Calculated properties

crystal & symmetry & system & theory & remark & electron work function [eV] \\
\hline
Ti2GaN & - & (11-20) film, about 9 Å thick (on the ordered crystal's own axes), with Zr for the outermost Ti & r²SCAN & doubtful & 3.2 \\
TiPo & P63/mmc & (10-10) surface, 9.7 Å film & rev-vdW-DF2 & - & 4.1 \\
HfCoGe(001) slab & Pnma, no. 62 & 14.2 Å thick & r²SCAN & - & 3.7 \\
YMnSiN & - & thin film exposing the (100) face, slab thickness of about 7 Å, indexed in the ordered cell, Mn atoms nearest the surface replaced with Ni & r²SCAN & doubtful & 3.3 \\
Ti2MoGa2 & P4/mbm & (100) surface, 13.5 Å film & r²SCAN & - & 4.3 \\
Zr2NiZn3 & - & thin film exposing the (10-10) face, slab thickness of about 9 Å, indexed in the ordered cell, Zn atoms nearest the surface replaced with Li & HSE06 & doubtful & 3.3 \\
LaYFe2CGe2(010) slab & Cm, no. 8 & 10.0 Å thick & GGA-PBEsol & - & 3.9 \\
Ta8Ir & I4/mmm & (110) surface, 13.7 Å film & HSE06 & - & 4.9 \\
HfNiP & P63/mmc & (11-20) surface, 7.4 Å film & LDA & - & 4.4 \\
HfTa2C2(010) slab & Immm, no. 71 & 4.3 Å thick & r2SCAN+D3(BJ)+SOC & - & 3.8 \\
B2 RhZn(110) slab & - & 14.7 Å thick & r²SCAN & - & 4.8 \\
BaMnRhP2 & I-4m2 & (100) surface, 5.9 Å film & SOGGA & - & 3.6 \\
Ba2SrMg(110) slab & P4mm, no. 99 & 12.0 Å thick & LDA & - & 1.2 \\
Sc4Rh2Ga(0001) slab & R-3m, no. 166 & 7.3 Å thick & GGA-PBEsol & - & 2.9 \\
Sr2Ga3 & Fdd2 & (100) surface, 10.4 Å film & r²SCAN & - & 2.3 \\
Pd2AgCu3 & - & thin film exposing the (101) face, thickness ≈ 8 Å, indexed as {310} in the underlying cubic cell, Ni substituted for the outermost Cu & LDA & - & 4.8 \\
Ca3Ga4Si2 & - & thin film exposing the (110) face, ~8 Å thick, indexed on the ordered crystal's axes & MS0 & - & 4.0 \\
Nb4NiInC2(11-20) slab & P-6m2, no. 187 & 4.7 Å thick & r2SCAN+rVV10 & - & 4.0 \\
NiV2Se6 & C2/m & sheet, 2 layers & r2SCAN+D3(BJ) & - & 5.3 \\
SrPt2Ge(11-20) slab & P6_3/mmc, no. 194 & 10.8 Å thick & HSE06 & - & 3.8 \\
Pd7BiTe2(100) slab & I4/mmm, no. 139 & 4.3 Å thick & r²SCAN & - & 4.3 \\
Pt5Ni4(001) slab & C2/m, no. 12 & 7.6 Å thick & vdW-DF & - & 4.5 \\
UPtGe & Imm2 & (100) surface, 4.3 Å film & r²SCAN & doubtful & 4.0 \\
WPt2Ge3 & Pmc21 & (010) surface, 9.3 Å film & HSE12s & - & 4.6 \\
TaW2(001) slab & C2/m, no. 12 & 12.1 Å thick & vdW-DF-cx & - & 3.4 \\
Ta2Nb2Mn & I4/mmm & (001) surface, 8.1 Å film & r2SCAN+rVV10 & - & 4.2 \\
YNiAl3(001) slab & Pnma, no. 62 & 21.1 Å thick & HSE06 & - & 2.9 \\
La2NiAl4Ge2(100) slab & I4/mmm, no. 139 & 6.3 Å thick & GGA-PBEsol & - & 3.7 \\
W5RuPt4(101) slab & P4/mmm, no. 123 & 10.8 Å thick & r2SCAN+SOC & - & 4.9 \\
MoRuNi & - & thin film exposing the (010) face, ~8 Å thick, indexed on the ordered crystal's axes & r²SCAN & - & 4.8 \\
TeSe2 & - & Ta substituting for Te in a sheet, 1 in 16 & GGA-PBEsol & doubtful & 4.7 \\
Pd4Au5(110) slab & I4/mmm, no. 139 & 12.0 Å thick & LDA & - & 5.7 \\